Compound & Case & Functional & Remark & Result \\
\hline
the aqueous oxidation of the Ge-Si bond of Ge(SiH3)(OH)2-SiH3 (a cluster model of SiGe) by HO2⁻ & no further explicit waters, etchant at 1 mol/L, multistep oxidation & LC-ωPBE-D3(BJ)/SMD//B3LYP-D4 & this method missed its lab check; the change with temperature is unreliable; with so few waters the separated reactants lie too high, so the etchant seems too reactive; ωB97M-V's barriers for Ge and SiGe are far above those from measured etch rates & log10 of the Eyring rate per bond in s⁻¹ (80 °C, 1 mol/L of etchant) 5.1 \\
aqueous oxidation of the Si-C bond of Si(OH)3-CH3 (a cluster model of a low-k organosilicate) by H2O2 with F⁻ & stepwise oxidation mechanism, with 3 additional explicit waters, etchant as a preformed complex at 1 M & LC-ωPBE-D3(BJ)/SMD//B3LYP-D4 & this method missed its lab check; the change with temperature is unreliable & log10 of the Eyring rate per bond in s⁻¹ (80 °C, 1 mol/L of preassociated etchant) -17.0 \\
the aqueous cleavage of the Ga-O bond of Ga(OH)2(H2O)-OSi(OH)3 (a cluster model of a silicate of Ga) by HF with H3O⁺ & 3 further explicit waters, etchant at 1 mol/L, its parts already together, a path on which the metal first binds the new group & LC-ωPBE-D3(BJ)/SMD//B3LYP-D4 & this method missed its lab check; the change with temperature is unreliable; the metal has fewer neighbors than in many solids, so may react far more easily than its film; the metal may hold too few waters; ωB97M-V's barriers on metals are below measured ones; forms with a further bridge, which can be much lower, were left out & log10 of the Eyring rate per bond in s⁻¹ (80 °C, 1 mol/L of preassociated etchant) 7.3 \\
Si-O bond breaking by H2O2(aq), without O-O scission, in SiO2 modeled as a Si(OH)2F-OSiH3 cluster & plus 3 explicit H2O, etchant conc. 1 M, proceeding associatively & PBE0-D3(BJ)/SMD//B3LYP-D4 & this method missed its lab check; the change with temperature is unreliable & log10 of the Eyring rate per bond in s⁻¹ (80 °C, 1 mol/L of etchant) -0.4 \\